Computed values

the Nb-Mn-Co-Ga compound Nb3Mn5Co3Ga (space group P3m1, #156) was studied in HSE06, where its mean density of states in a window of roughly ±0.4 eV centred on E_F equals 0.665 states/eV per atom.